Simulation summary

Ru(0001), with a quarter layer of O in hcp hollows (2×2), after adsorbing 15.9 Cl per nm², 1.01 nm² cell | r2SCAN+rVV10 (remark: a rebuilt layer, which a real surface needn't reach; this method missed its lab check on level shifts) | shift in work function (ΔΦ) caused by the surface modification: 1.07 eV